First-principles data

compound  case  functional  remark  ΔE per cell for H₂O uptake by the bare film (ΔE < 0 is favorable) [eV]
free-standing (011) slab of polar orthorhombic (Pca21) ZrO₂ with 8 cation layers  polar axis c, with 4 H2O taken up on each face and 1 × (H⁺ taken off on the positive face and H⁺ added on the negative face) per 38 Å² cell  PBEsol on r²SCAN+rVV10 geometries  not checked against measurements; rough, as the bare film leaves this phase  -8.095